First-principles data

BeCdO₂ (space group I-42d), P = 3 GPa by r2SCAN meta-GGA → volume strain εV -2.028 %
Fe₃CoMn₂ (space group P4/mmm), P = 2.5 GPa by DFT (PBEsol) (remark: doubtful) → volume strain εV -1.123 %
Li2SiS3 (space group Cmc21), at 6 GPa by r2SCAN meta-GGA → volume strain εV -11.03 %
AlB₂N₃ (space group I-4m2), P = 4.5 GPa by r2SCAN meta-GGA → volume strain εV -1.407 %
ScInAl₂O₆ (space group P-3m1), P = 8 GPa by HSE06 hybrid DFT → volume strain εV -3.455 %
BaMg₂N₂ (space group P-3m1), P = 9 GPa by r2SCAN meta-GGA → volume strain εV -7.820 %
Co5Pd (space group P-3m1), at 15 GPa by r2SCAN meta-GGA → volume strain εV -6.074 %
Co₄Zn (space group I4/m), P = 8 GPa by r2SCAN meta-GGA → volume strain εV -3.827 %
diarsenic triselenide (space group P-3m1), P = 4 GPa by HSE06+D3 → volume strain εV -8.497 %
YScIn₂N₄ (space group R-3m), P = 5 GPa by DFT (PBEsol) → volume strain εV -2.538 %
Fe₇Al₂ (space group P-3m1), P = 3 GPa by r2SCAN meta-GGA → volume strain εV -1.836 %
InScCu₂O₂Te₂ (space group P4mm), P = 10 GPa by r2SCAN meta-GGA → volume strain εV -10.88 %
VIr₂Zn (space group P4/mmm), P = 2 GPa by r2SCAN meta-GGA → volume strain εV -0.797 %
ordered AuBr₀.₅I₀.₅ (space group P-42₁m), P = 1 GPa by r2SCAN+D3(BJ) → volume strain εV -4.476 %
Sn4S7Se (space group R3m), at 4.5 GPa by r2SCAN meta-GGA → volume strain εV -8.185 %
BaCrNiAs₂ (space group I-4m2), P = 16 GPa by r2SCAN meta-GGA → volume strain εV -15.52 %
Sn3Si5 (space group R3m), at 8 GPa by r2SCAN meta-GGA → volume strain εV -8.967 %
ordered CdBr₁.₅Cl₁.₅ (space group C2), P = 0.5 GPa by DFT (PBEsol) → volume strain εV -15.32 %
2H-CuAlO2 (space group P63/mmc), at 4 GPa by r2SCAN meta-GGA → volume strain εV -2.078 %
MoBr6 (space group R-3), at 2 GPa by r2SCAN+rVV10 → volume strain εV -7.875 %
GeSi6C (space group R3m), at 10 GPa by r2SCAN meta-GGA → volume strain εV -7.956 %
IrAgCu2 (space group P4/mmm), at 10 GPa by r2SCAN meta-GGA → volume strain εV -4.947 %
carbonyl sulphide (space group R3m), P = 1.5 GPa by HSE06+D3 → volume strain εV -16.39 %
ordered BeSe₀.₄Te₀.₆ (space group I-4m2), P = 3 GPa by r2SCAN meta-GGA → volume strain εV -4.065 %
Au₃AgZn₄ (space group R-3m), P = 10 GPa by r2SCAN meta-GGA → volume strain εV -6.383 %
ordered Sn₀.₅Ge₁.₅O₃ (space group R3), P = 0.5 GPa by r2SCAN+rVV10 → volume strain εV -1.623 %
Swarts reagent (space group Ama2), P = 0.5 GPa by HSE06+D3 → volume strain εV -2.605 %
ordered Mg₀.₂₅Zn₀.₇₅O (space group R-3m), P = 2 GPa by r2SCAN meta-GGA → volume strain εV -1.054 %
Sc₂PN (space group P4/mmm), P = 3 GPa by r2SCAN meta-GGA → volume strain εV -2.178 %
ordered AlP₀.₂Sb₀.₈ (space group R3m), P = 3 GPa by r2SCAN meta-GGA → volume strain εV -4.437 %
K₂CdSnS₄ (space group I-42m), P = 1.5 GPa by r2SCAN meta-GGA → volume strain εV -4.981 %
ordered W₀.₇₅Mo₀.₂₅S₀.₇₅Se₁.₂₅ (space group P3m1), P = 3 GPa by r2SCAN+D3(BJ) → volume strain εV -5.131 %